Compound  Symmetry  System  Functional  Result
MgY2Ag  Fm-3m, No. 225  -  PBEsol  density of states N(E) averaged over approximately EF ± 0.2 eV 1.185 states/eV per atom; mean Fermi velocity ⟨vF⟩ 2.497 10⁵ m/s; structural energy difference relative to the P4/mmm form 44.61 meV/atom
SrMnSeO6  P312  -  PBEsol+SOC  magnetic moment 0.33 Bohr magnetons per atom
Ag9Cu  P4/m, No. 83  biaxially strained by +3% in the (100) plane  r²SCAN  c-axis length 4.164 Å; mass density 10.11 g/cm3; average nearest-neighbor distance 2.798 Å; minimum first-shell distance around Ag 2.773 Å; longest Ag bond length in the first coordination shell 3.011 Å; (100) out-of-plane strain -4.417 %
Ti3Ru  Fm-3m, No. 225  -  vdW-DF-cx  density of states N(E) averaged over approximately EF ± 0.2 eV 1.679 states/eV per atom; mean Fermi velocity ⟨vF⟩ 2.881 10⁵ m/s; spin polarisation near the Fermi level -10.12 %; highest spin magnetic moment among all atomic sites 0.734 μ_B